Calculations on orthorhombic Au₄InPbSb₂ [#69] with r2SCAN yield an average DOS within approximately ±0.4 eV of the Fermi level of 0.413 states/eV per atom.
Calculations on the neutral Al(La) defect in orthorhombic La₂Pd₄InAl₃ [#21] (30-atom cell) with r²SCAN+SOC yield an average DOS within approximately ±0.4 eV of the Fermi level of 0.567 states/eV per atom.
Calculations on Li substituting for Mg in Sr2MgZn [Fm-3m] (1 in 8) with r2SCAN yield an average DOS within approximately ±0.4 eV of the Fermi level of 0.786 states/eV per atom.
Calculations on hexagonal HfNbN₂ [#187] with optB88-vdW yield an average DOS within approximately ±0.4 eV of the Fermi level of 0.307 states/eV per atom.
With HSE06, we obtain for the neutral V(Pd) defect (site 8 of 8) in triclinic Pd₄Au₂Ag [#1] (28-atom cell) an average DOS within approximately ±0.4 eV of the Fermi level of 0.602 states/eV per atom.
With LDA, we obtain for the neutral V(Au) defect in tetragonal Ta₂Ir₂Au [#127] (30-atom cell) an average DOS within approximately ±0.4 eV of the Fermi level of 0.627 states/eV per atom.
With PBEsol, we obtain for FrAgF5 [C2/m] (remark: doubtful: the k-points may have missed a band edge, or a crossing of bands) an average DOS within approximately ±0.4 eV of the Fermi level of 0.095 states/eV per atom.
Calculations on a neutral Ga-on-Ti antisite (next to 10 Ga and 2 Ti) in Ti3Ga5 [Pmmm] (32-atom cell) with PBEsol yield an average DOS within approximately ±0.4 eV of the Fermi level of 0.510 states/eV per atom.
Calculations on the neutral v(Mo) defect in orthorhombic V₂MoSi [#40] (32-atom cell) with LDA yield an average DOS within approximately ±0.4 eV of the Fermi level of 0.818 states/eV per atom.
Calculations on a neutral Y vacancy (site 3 of 3) in Y5CS5 [P-1] (33-atom cell) with r²SCAN+SOC yield an average DOS within approximately ±0.4 eV of the Fermi level of 0.024 states/eV per atom.
With PBEsol, we obtain for the neutral Ti(Ta) defect in orthorhombic HfTi₂TaN₄ [#25] (32-atom cell) an average DOS within approximately ±0.4 eV of the Fermi level of 0.389 states/eV per atom.
With PBEsol, we obtain for tetragonal MoRh₆Ga [#123] an average DOS within approximately ±0.4 eV of the Fermi level of 0.734 states/eV per atom, a Hill-averaged shear modulus GH of 141.4 GPa, a Hill-averaged Young's modulus of 361.8 GPa, a C11 of 493.0 GPa, a C12 of 115.8 GPa and a C13 of 205.1 GPa.
Calculations on a neutral Ti vacancy (site 4 of 4) in ZrTi4VN6 [P1] (36-atom cell) with vdW-DF-cx yield an average DOS within approximately ±0.4 eV of the Fermi level of 0.348 states/eV per atom.
Calculations on the neutral V(Pd) defect (site 2 of 5) in tetragonal Mg₃Pd₁₂Ag [#123] (32-atom cell) with HSE06 yield an average DOS within approximately ±0.4 eV of the Fermi level of 0.614 states/eV per atom.
Calculations on rhombohedral TiIr₂RhAl₄ [#166] with optB88-vdW (remark: not the ground state) yield an average DOS within approximately ±0.4 eV of the Fermi level of 0.576 states/eV per atom, a spin polarisation near the Fermi level of 36.04 % and a largest local magnetic moment (spin contribution) of 1.046 μB.
Calculations on Co substituting for Al (site 1 of 2) in D022 TiAl3 [I4/mmm] (1 in 27) with r2SCAN yield an average DOS within approximately ±0.4 eV of the Fermi level of 0.487 states/eV per atom, a spin polarisation near the Fermi level of -2.83 %, a total magnetization of the cell of 3.013 μB and a largest local magnetic moment (spin contribution) of 2.067 μB.